DFT results

Within r2SCAN, a Ga atom (bonded to 5 O; 3.92 Å from the defect) at an O vacancy (charge +2; the missing O was bonded to 2 In and 1 Ga; nearest metals In at 2.3 Å, Ga at 2.9 Å, In at 3.0 Å, Ga at 3.7 Å and Ga at 3.8 Å) in amorphous InGaZnO4 (a-InGaZnO4) (remark: such values missed their lab check; a learned potential made the glass) is found to have a ⁷¹Ga quadrupolar coupling constant C_Q of 18.1 MHz and a ηQ of 0.35.
Within r2SCAN, a Ga atom (bonded to 4 O; 3.49 Å from the defect) at an O vacancy holding one H (charge -1; as H on metal; the missing O was bonded to 3 Ga; nearest metals Ga at 1.4 Å, Ga at 1.6 Å, Ga at 2.2 Å, Ga at 3.4 Å and Zn at 3.4 Å) in amorphous Ga-Zn mixed oxide with a molar Ga-to-Zn ratio of 2:1 (remark: such values missed their lab check; a learned potential made the glass; metals trap two of the electrons, and in HSE06 such forms are almost never as stable as charge +1; the sign means little, as η is near 1) is found to have a ⁷¹Ga quadrupolar coupling constant C_Q of -26.4 MHz and a ηQ of 0.97.
Within HSE06 on r2SCAN geometries, a Ga atom (bonded to 4 O; 3.92 Å from the defect) at an O vacancy holding one H (charge -1; as H on metal; the missing O was bonded to 2 Ga and 2 Zn; nearest metals Zn at 1.9 Å, Ga at 2.1 Å, Ga at 2.1 Å, Zn at 2.2 Å and Zn at 3.2 Å) in amorphous Ga-Zn mixed oxide with a molar Ga-to-Zn ratio of 1:1 (remark: such values missed their lab check; a learned potential made the glass; metals trap two of the electrons, and in HSE06 such forms are almost never as stable as charge +1) is found to have a ⁷¹Ga quadrupolar coupling constant C_Q of 15.5 MHz.
A Ga atom (bonded to 4 O; 3.22 Å from the defect) at an O vacancy holding one H (charge +1; as H on metal; the missing O was bonded to 1 In, 1 Ga and 2 Zn; nearest metals Ga at 1.8 Å, Zn at 1.9 Å, In at 2.4 Å, Zn at 2.6 Å and Ga at 3.6 Å) in non-crystalline In–Ga–Zn oxide with [In]:[Ga]:[Zn] = 1:3:2 was studied in r2SCAN (remark: such values missed their lab check; a learned potential made the glass), where its ⁷¹Ga quadrupolar coupling constant C_Q equals 14.9 MHz and its ηQ equals 0.24.
A Ga atom (bonded to 4 O at 1.82 to 1.90 Å) (the lower in coupling of 2 such) in amorphous In-Ga mixed oxide with a molar In-to-Ga ratio of 1:1 (no defects, quench #4) was studied in r2SCAN with semicore states (remark: such values missed their lab check; a learned potential made the glass), where its ⁷¹Ga quadrupolar coupling constant C_Q equals -19.1 MHz.
A Ga atom (bonded to 4 O at 1.84 to 1.89 Å) in non-crystalline In–Ga–Zn oxide with [In]:[Ga]:[Zn] = 1:2:1 (no defects, quench #2) was studied in HSE06 on r2SCAN geometries (remark: such values missed their lab check; a learned potential made the glass), where its ⁷¹Ga quadrupolar coupling constant C_Q equals 13.7 MHz.
A Ga atom (bonded to 4 O at 1.77 to 1.87 Å) in amorphous Ga2O3 (a-Ga2O3) (no defects, quench #4) was studied in HSE06 on r2SCAN geometries (remark: such values missed their lab check; a learned potential made the glass), where its ⁷¹Ga quadrupolar coupling constant C_Q equals -26.7 MHz.
Within LAK on r2SCAN geometries, a Ga atom (bonded to 4 O; 3.75 Å from the defect) at interstitial H (charge +1; as a hydroxyl; nearest metals Ga at 2.2 Å, Ga at 2.5 Å, Ga at 2.7 Å, In at 2.8 Å and Ga at 3.3 Å) in non-crystalline In–Ga–Zn oxide with [In]:[Ga]:[Zn] = 2:2:1 (remark: such values missed their lab check; a learned potential made the glass) is found to have a ⁷¹Ga quadrupolar coupling constant C_Q of -13.2 MHz.
Within HSE06 on r2SCAN geometries, a Ga atom (bonded to 4 O; 3.99 Å from the defect) at an O vacancy (charge +2; the missing O was bonded to 4 Zn; nearest metals Zn at 2.0 Å, Zn at 2.1 Å, Zn at 2.2 Å, Zn at 2.8 Å and Zn at 3.3 Å) in amorphous In-Ga-Zn oxide (In:Ga:Zn = 1:1:4) (remark: such values missed their lab check; a learned potential made the glass) is found to have a ⁷¹Ga quadrupolar coupling constant C_Q of 7.1 MHz.
Within HSE06 on r2SCAN geometries, a Ga atom (bonded to 4 O; 3.53 Å from the defect) at interstitial H (charge +1; as a hydroxyl; nearest metals Zn at 2.5 Å, In at 2.7 Å, Zn at 2.7 Å, In at 2.8 Å and Zn at 2.8 Å) in amorphous In-Ga-Zn oxide (In:Ga:Zn = 3:1:1) (remark: such values missed their lab check; a learned potential made the glass) is found to have a ⁷¹Ga quadrupolar coupling constant C_Q of 17.2 MHz.
A Ga atom (bonded to 5 O; 2.55 Å from the defect) at interstitial H (charge +1; as a hydroxyl; nearest metals Ga at 2.3 Å, Ga at 2.6 Å, Ga at 2.6 Å, Ga at 2.7 Å and Ga at 2.9 Å) in amorphous In-Ga oxide (In:Ga = 1:5) was studied in r2SCAN (remark: such values missed their lab check; a learned potential made the glass; the sign means little, as η is near 1), where its ⁷¹Ga quadrupolar coupling constant C_Q equals 11.2 MHz and its ηQ equals 0.96.
Within HSE06 on r2SCAN geometries, a Ga atom (bonded to 5 O; 3.35 Å from the defect) at an O vacancy (charge +2; the missing O was bonded to 1 In and 2 Ga; nearest metals Ga at 1.7 Å, Ga at 2.1 Å, In at 2.8 Å, Zn at 3.0 Å and Ga at 3.4 Å) in amorphous In-Ga-Zn oxide (In:Ga:Zn = 1:4:1) (remark: such values missed their lab check; a learned potential made the glass) is found to have a ⁷¹Ga quadrupolar coupling constant C_Q of -9.6 MHz.
Within HSE06 on r2SCAN geometries, a Ga atom (bonded to 4 O at 1.79 to 1.91 Å) in amorphous In-Ga mixed oxide with a molar In-to-Ga ratio of 1:2 (no defects, quench #2) (remark: such values missed their lab check; a learned potential made the glass; the sign means little, as η is near 1) is found to have a ⁷¹Ga quadrupolar coupling constant C_Q of -19.1 MHz.
A Ga atom (bonded to 4 O; 3.90 Å from the defect) at interstitial H (charge +1; as a hydroxyl; nearest metals Zn at 2.5 Å, Zn at 2.5 Å, In at 2.7 Å, Zn at 2.7 Å and In at 3.0 Å) in amorphous In-Ga-Zn oxide (In:Ga:Zn = 2:1:3) was studied in r2SCAN (remark: such values missed their lab check; a learned potential made the glass), where its ⁷¹Ga quadrupolar coupling constant C_Q equals -7.9 MHz and its ηQ equals 0.58.
A Ga atom (with a share of the trapped electrons; neighbours O at 1.86, 1.89 and 1.90 Å; nearest metal In at 2.59 Å; 2.46 Å from the defect) at interstitial H (charge -1; as a hydroxyl; nearest metals Ga at 2.5 Å, In at 2.6 Å, In at 2.9 Å, Ga at 3.0 Å and In at 3.1 Å) in amorphous In-Ga mixed oxide with a molar In-to-Ga ratio of 3:1 was studied in HSE06 on r2SCAN geometries (remark: such values missed their lab check; a learned potential made the glass; metals trap two of the electrons, and in HSE06 such forms are almost never as stable as charge +1), where its ⁷¹Ga quadrupolar coupling constant C_Q equals -15.2 MHz and its ηQ equals 0.64.
Within HSE06 on r2SCAN geometries, a Ga atom (bonded to 4 O; 2.49 Å from the defect) at interstitial H (charge -1; as a hydroxyl; nearest metals Zn at 2.4 Å, Ga at 2.5 Å, Ga at 2.6 Å, In at 2.8 Å and Ga at 2.8 Å) in non-crystalline In–Ga–Zn oxide with [In]:[Ga]:[Zn] = 2:1:2 (remark: such values missed their lab check; a learned potential made the glass; the structure isn't a minimum in HSE06; it may ionize in a larger cell; metals trap two of the electrons, and in HSE06 such forms are almost never as stable as charge +1; includes a lasting rearrangement of the glass) is found to have a ⁷¹Ga quadrupolar coupling constant C_Q of -13.2 MHz.
A Ga atom (bonded to 5 O; 3.65 Å from the defect) at interstitial H (charge +1; as a hydroxyl; nearest metals Ga at 2.5 Å, Zn at 2.6 Å, In at 2.7 Å, Zn at 2.8 Å and In at 3.0 Å) in non-crystalline In–Ga–Zn oxide with [In]:[Ga]:[Zn] = 2:1:1 was studied in HSE06 on r2SCAN geometries (remark: such values missed their lab check; a learned potential made the glass; includes a lasting rearrangement of the glass), where its ⁷¹Ga quadrupolar coupling constant C_Q equals 21.4 MHz.
Within LAK on r2SCAN geometries, a Ga atom (bonded to 4 O at 1.83 to 1.89 Å) in non-crystalline In–Ga–Zn oxide with [In]:[Ga]:[Zn] = 3:2:1 (no defects, quench #2) (remark: such values missed their lab check; a learned potential made the glass) is found to have a ⁷¹Ga quadrupolar coupling constant C_Q of 9.2 MHz.